{"compound": "Mo₃VS₇Se", "space_group": "Cm", "system": "[001] axis strained uniaxially by -1%", "method": "r2SCAN", "density of states within about 0.4 eV of the Fermi level [states/eV per atom]": 0.287}